Computed values

TiMnIr [Imma] by PET-OMat-S (machine-learned potential) => isotropic shear modulus μ (Hill approximation) 82.94 GPa, Young's modulus (Voigt–Reuss–Hill average) 219.4 GPa, Poisson's ratio (Hill) 0.323, longitudinal wave velocity of the polycrystalline aggregate 5.303 km s⁻¹, isotropic aggregate VS 2.712 km s⁻¹, θD from elastic constants 371.1 K
YLuO4 [Cm, #8] by DFT (r2SCAN) => mean atomic volume 12.6 Å3/atom
GaB2As3 [P6_3mc, #186], (0001) plane strained biaxially by +0.5% by DFT (r2SCAN) => mean atomic volume 16.7 Å3/atom
Al4ZrTi2O12 [R-3], +3% uniaxial strain along [11-20] by DFT (r2SCAN) => c lattice constant 26.79 Å, calculated density 4.301 g cm⁻³, average nearest-neighbor distance ⟨dNN⟩ 1.877 Å, shortest Zr–neighbor distance in the first coordination shell 2.113 Å, d_max from Zr to its first coordination shell 2.129 Å, mean lateral strain ε_lat -0.847 %